Computed values

r2SCAN+rVV10 gives O-adsorbed diamond(100) (θ = 23.7 O/nm², clean starting surface: 2×1, symmetric dimers) (in-plane supercell area: 1.01 nm2) (remark: a rebuilt layer, which a real surface needn't reach; r2SCAN+rVV10's magnetism here may be an artefact; this method missed its lab check on level shifts) a slab VBM vs. vacuum of -9.29 eV and a conduction band minimum of the slab relative to vacuum of -6.40 eV.
ωB97M-V/SMD//B3LYP-D4 gives H3O⁺-promoted hydrolysis of the Si–Cl bond of Si(OH)3-Cl in aqueous acid (3 additional explicit water molecules, 1 M etchant, associative mechanism) (remark: this method missed its lab check; probably too high, as the hydronium must stay beside the bond) a ΔG of the reactant complex vs. separated reactants (25 °C) of 32.2 kJ/mol, a Gibbs free energy of the first transition state (Si-O bond formation) relative to the separated reactants at 25 °C of 64.6 kJ/mol, a G_rel of the intermediate (adduct, 25 °C, separated reactants as reference) of 56.7 kJ/mol, a G_rel of transition state 2 (H transfer and Si–Cl bond rupture, 25 °C, zero at the isolated reactants) of 57.4 kJ/mol and a ΔG of the product complex vs. separated reactants (25 °C) of 28.2 kJ/mol.